Li<sub>8</sub>Cd<sub>4</sub>InSn<sub>2</sub>SbTe<sub>16</sub> (P-4) | r2SCAN+rVV10 | density 4.79 g/cm³ | energy above competing phases 37 meV/atom | cohesive energy 2.83 eV/atom
Mn2TiSi (Fm-3m) | the study of a magnetic slab (r2SCAN) | computed gap in the insulating spin channel at the face 0.00 eV
Zr4O2N3 (R-3m) | r2SCAN meta-GGA | shear modulus 86 GPa | Young's modulus 220 GPa
W<sub>9</sub>InAs<sub>2</sub> (P4/mmm) | r2SCAN meta-GGA | density 15.59 g/cm³ | cohesive energy 6.62 eV/atom | states at Fermi level 0.476 per eV per atom